First-principles data

SiCl$_4$ on an AlN(0001) slab with NH$_2$ on three out of four top Al atoms and NH$_3$ on the others, coverage 1.00 per nm², reacted: split into SiNH2Cl3 (with NH2 from the surface, unbound) and Cl (on Al), 1 Si-Cl bond opened; HSE06-D3//r²SCAN+rVV10 (remark: not checked against measurements; the slab has an unscreened polarization field; other products may be lower); reactive adsorption energy E$_{ads}$ vs. gas-phase adsorbate (more negative = stronger binding) -1.50 eV
acetic acid adsorbed on fluorinated bixbyite Y2O3(111), with 3.1 bridging F per nm², coverage 0.52 per nm², reacted: split into C2H3O2 (on Y) and H (on O), 1 O-H bond opened; r²SCAN+rVV10 (remark: not checked against measurements; other products may be lower); reactive adsorption energy E$_{ads}$ vs. gas-phase adsorbate (more negative = stronger binding) -2.71 eV
In(NMe2)3 adsorbed on hydroxylated bixbyite In2O3(111), with 3.4 bridging OH per nm², coverage 0.56 per nm², reacted: InC6H19N3 (with H from the surface, on In and O); rev-vdW-DF2//r²SCAN+rVV10 (remark: not checked against measurements; counts from the monomer, though the vapour can be largely dimers; other products may be lower); reactive adsorption energy E$_{ads}$ vs. gas-phase adsorbate (more negative = stronger binding) -2.76 eV
Cl$_2$ adsorption on Si(100)-2×1 with a single Cl on each atom of every dimer, coverage 0.85 per nm², reacted: split into 2 × Cl (on Si), 1 Cl-Cl bond opened; r²SCAN+rVV10 (remark: not checked against measurements; other products may be lower); reactive adsorption energy E$_{ads}$ vs. gas-phase adsorbate (more negative = stronger binding) -1.62 eV
SiH$_2$Cl$_2$ adsorbed on the clean anatase TiO$_2$(101) surface, coverage 0.86 per nm², reacted: split into SiH2Cl (on O and Ti) and Cl (on Ti), 1 Si-Cl bond opened; ωB97M-V//r²SCAN+rVV10 (remark: not checked against measurements; other products may be lower); reactive adsorption energy E$_{ads}$ vs. gas-phase adsorbate (more negative = stronger binding) -1.59 eV
Si$_2$Cl$_6$/amorphous SiO$_2$ adsorption system, dried surface with strained, exposed silicon and 1.4 free OH per nm², coverage 0.69 per nm², reacted: split into Si2Cl5 (on O) and Cl (on Si), 1 Si-Cl bond opened; HSE06-D3//r²SCAN+rVV10 (remark: the same calculation in r2SCAN+rVV10 missed its lab check; one small patch, and a learned potential made the glass; the surface is metastable, as it has a lower form; other products may be lower); reactive adsorption energy E$_{ads}$ vs. gas-phase adsorbate (more negative = stronger binding) -3.51 eV
EtSH adsorbed on bare amorphous InGaZnO4, coverage 0.86 per nm², reacted: split into C2H5S (on Zn) and H (on O), 1 S-H bond opened; rev-vdW-DF2//r²SCAN+rVV10 (remark: not checked against measurements; one small patch, and a learned potential made the glass; other products may be lower); reactive adsorption energy E$_{ads}$ vs. gas-phase adsorbate (more negative = stronger binding) -1.99 eV
Al(NMe2)3 adsorbed on amorphous HfO2 with 6.7 OH per nm², coverage 0.84 per nm², reacted: AlC6H19N3 (with H from the surface, on Hf and O); ωB97M-V//r²SCAN+rVV10 (remark: not checked against measurements; one small patch, and a learned potential made the glass; counts from the monomer, though the vapour can be largely dimers; other products may be lower); reactive adsorption energy E$_{ads}$ vs. gas-phase adsorbate (more negative = stronger binding) -2.92 eV
AlMe2Cl adsorbed on bare α-MoO3(010), coverage 0.77 per nm², reacted: its Al on 2 O, rearranged, and in the adsorbate 1 Al-C bond opened and 1 C-C bond formed; r²SCAN+rVV10 (remark: not checked against measurements; electrons probably enter the slab's conduction band, so it's sensitive to the cell and method; counts from the monomer, though the vapour can be largely dimers; other products may be lower); reactive adsorption energy E$_{ads}$ vs. gas-phase adsorbate (more negative = stronger binding) -2.91 eV
Cl2 adsorbed on Ge(100)-(2×1), with one Cl on each dimer atom, coverage 0.78 per nm², reacted: split into 2 × Cl (on Ge), 1 Cl-Cl bond opened; RPBE-D3//r²SCAN+rVV10 (remark: not checked against measurements; other products may be lower); reactive adsorption energy E$_{ads}$ vs. gas-phase adsorbate (more negative = stronger binding) -1.22 eV
H$_2$Se on the bare cobalt (0001) surface, coverage 1.19 per nm², reacted: split into Se (on Co) and 2 × H (on Co), 2 Se-H bonds opened; r²SCAN+rVV10 (remark: this method missed its lab check; other products may be lower); reactive adsorption energy E$_{ads}$ vs. gas-phase adsorbate (more negative = stronger binding) -3.66 eV
MoO$_2$Cl$_2$ adsorbate on the (110) face of fluorinated rutile SnO$_2$, 4.7 terminal F/nm² and 4.7 bridging F/nm², coverage 0.78 per nm², reacted: MoO2FCl2 (with F from the surface, on F and Sn); r²SCAN+rVV10 (remark: not checked against measurements; depends on the slab's thickness; other products may be lower); reactive adsorption energy E$_{ads}$ vs. gas-phase adsorbate (more negative = stronger binding) -0.85 eV
acetylacetone (enol) adsorbed on fluorinated wurtzite ZnO(10-10), with 11.9 F per nm², coverage 0.75 per nm², reacted: split into C5H7O2 (on Zn) and H (on O), 1 O-H bond opened; RPBE-D3//r²SCAN+rVV10 (remark: not checked against measurements; the surface is metastable, as it has a lower form; other products may be lower); reactive adsorption energy E$_{ads}$ vs. gas-phase adsorbate (more negative = stronger binding) -0.83 eV
RuCpEt(CO)2 adsorbed on amorphous Si3N4 with 4.3 NH2 and 4.3 NH per nm², coverage 0.86 per nm², reacted: 1 of its C on 1 N, 1 of its O on 1 Si, inserted into a surface bond, and in the surface 1 Si-N bond opened; ωB97M-V//r²SCAN+rVV10 (remark: not checked against measurements; one small patch, and a learned potential made the glass; the surface is metastable, as it has a lower form; other products may be lower); reactive adsorption energy E$_{ads}$ vs. gas-phase adsorbate (more negative = stronger binding) -0.98 eV
fluorine adatom on GaN(10$\bar{1}$0) functionalized with one NH$_2$ group at each top-layer gallium and one hydrogen atom at each top-layer nitrogen, coverage 1.01 per nm², reacted: on 1 Ga, H2N came loose from the slab, and in the surface 1 Ga-N bond opened; rev-vdW-DF2//r²SCAN+rVV10 (remark: not checked against measurements; other products may be lower); reactive adsorption energy E$_{ads}$ vs. gas-phase adsorbate (more negative = stronger binding) -2.65 eV
H2S adsorbed on bare cubic TaN(100), distorted, coverage 0.65 per nm², reacted: split into SH (on Ta) and H (on Ta), 1 S-H bond opened; r²SCAN+rVV10 (remark: this method missed its lab check; the thin slab distorts; the surface is metastable, as it has a lower form; other products may be lower); reactive adsorption energy E$_{ads}$ vs. gas-phase adsorbate (more negative = stronger binding) -2.66 eV
atomic N adsorbed on bare RuO2(110), coverage 0.85 per nm², reacted: NO (with O from the surface, on Ru); r²SCAN+rVV10 (remark: this method missed its lab check; the slab's magnetism is unchecked; the slab's magnetism is probably much exaggerated; other products may be lower); reactive adsorption energy E$_{ads}$ vs. gas-phase adsorbate (more negative = stronger binding) -3.89 eV
GaEt3 adsorbed on bare NiAl(110), coverage 1.08 per nm², reacted: split into GaC4H10 (on Al and Ni) and C2H5 (on Al and Ni), 1 Ga-C bond opened; r²SCAN+rVV10 (remark: this method missed its lab check; other products may be lower); reactive adsorption energy E$_{ads}$ vs. gas-phase adsorbate (more negative = stronger binding) -1.58 eV
GaCl3 adsorbed on bare Cu(111), coverage 1.14 per nm², reacted: split into GaCl (on Cu) and 2 × Cl (on Cu), 2 Ga-Cl bonds opened; vdW-DF2 (remark: the same calculation in r2SCAN+rVV10 missed its lab check; counts from the monomer, though the vapour can be largely dimers); reactive adsorption energy E$_{ads}$ vs. gas-phase adsorbate (more negative = stronger binding) -1.40 eV
AlMe2(OiPr) adsorbed on fluorinated β-Ga2O3(010), with 2.9 terminal F and 8.7 bridging F per nm², coverage 0.73 per nm², reacted: split into AlC4H10O (on F and Ga) and CH3 (on Ga), 1 Al-C bond opened; r²SCAN+rVV10 (remark: not checked against measurements; counts from the monomer, though the vapour can be largely dimers; the surface is metastable, as it has a lower form; other products may be lower); reactive adsorption energy E$_{ads}$ vs. gas-phase adsorbate (more negative = stronger binding) -4.27 eV
SiCl$_4$/a-Ta$_2$O$_5$ with 4.7 surface OH groups per nm², coverage 0.79 per nm², reacted: split into SiCl3 (on O) and Cl (unbound), 1 Si-Cl bond opened; RPBE-D3//r²SCAN+rVV10 (remark: not checked against measurements; one small patch, and a learned potential made the glass; the surface is metastable, as it has a lower form; other products may be lower); reactive adsorption energy E$_{ads}$ vs. gas-phase adsorbate (more negative = stronger binding) -1.66 eV
hexafluoroacetylacetone (enol) adsorbed on hydroxylated α-Al2O3(0001), with 15.3 bridging OH per nm², coverage 0.73 per nm², reacted: split into C5HO2F6 (unbound) and H (on O), 1 O-H bond opened; r²SCAN+rVV10 (remark: not checked against measurements; other products may be lower); reactive adsorption energy E$_{ads}$ vs. gas-phase adsorbate (more negative = stronger binding) -1.24 eV
AsH3 adsorbed on bare W(110), coverage 0.88 per nm², reacted: split into As (on W) and 3 × H (on W), 3 As-H bonds opened; r²SCAN+rVV10 (remark: this method missed its lab check; other products may be lower); reactive adsorption energy E$_{ads}$ vs. gas-phase adsorbate (more negative = stronger binding) -5.68 eV
tBuCOOH adsorbed on TiN(111), with a full layer of O in the places of the next N, coverage 1.08 per nm², reacted: split into C5H9O2 (on Ti) and H (on O), 1 O-H bond opened; r²SCAN+rVV10 (remark: not checked against measurements; an idealized termination; other products may be lower); reactive adsorption energy E$_{ads}$ vs. gas-phase adsorbate (more negative = stronger binding) -1.41 eV
atomic H adsorbed on GaAs(100)-(2×2), ending in As dimers with one H each, coverage 0.78 per nm², reacted: H2 (with H from the surface, unbound); r²SCAN+rVV10 (remark: not checked against measurements; other products may be lower); reactive adsorption energy E$_{ads}$ vs. gas-phase adsorbate (more negative = stronger binding) -1.62 eV
TaCl5 adsorbed on Mo(110), with half a layer of O in threefold hollows (2×1), coverage 0.89 per nm², reacted: split into TaCl4 (on Mo and O) and Cl (on Mo), 1 Ta-Cl bond opened; rev-vdW-DF2 (remark: not checked against measurements; other products may be lower); reactive adsorption energy E$_{ads}$ vs. gas-phase adsorbate (more negative = stronger binding) -2.97 eV
HF/SrO-terminated tetragonal SrTiO$_3$(001) (clean), coverage 0.83 per nm², reacted: split into F (on Sr) and H (on O), 1 F-H bond opened; ωB97M-V//r²SCAN+rVV10 (remark: not checked against measurements; the real surface's reconstruction is left out); reactive adsorption energy E$_{ads}$ vs. gas-phase adsorbate (more negative = stronger binding) -2.28 eV
dicobalt hexacarbonyl tert-butylacetylene adsorbed on Ir(111), with a quarter layer of O in fcc hollows (2×2), coverage 0.98 per nm², reacted: split into Co2C10H10O4 (on Ir), CO (on Ir and O) and CO2 (with O from the surface, unbound), 3 Co-C bonds opened and 1 Co-C bond formed; r²SCAN+rVV10 (remark: not checked against measurements; other products may be lower); reactive adsorption energy E$_{ads}$ vs. gas-phase adsorbate (more negative = stronger binding) -5.17 eV
HCHO on the Ru(0001) surface covered by one monolayer of H occupying fcc threefold hollows, coverage 0.99 per nm², reacted: CH3O (with H from the surface, on Ru); rev-vdW-DF2 (remark: not checked against measurements; other products may be lower); reactive adsorption energy E$_{ads}$ vs. gas-phase adsorbate (more negative = stronger binding) -1.10 eV
Si2Cl6 adsorbed on bare Rh(111), coverage 1.01 per nm², reacted: split into 2 × SiCl2 (on Rh) and 2 × Cl (on Rh), 1 Si-Si and 2 Si-Cl bonds opened; rev-vdW-DF2 (remark: the same calculation in r2SCAN+rVV10 missed its lab check; other products may be lower); reactive adsorption energy E$_{ads}$ vs. gas-phase adsorbate (more negative = stronger binding) -5.07 eV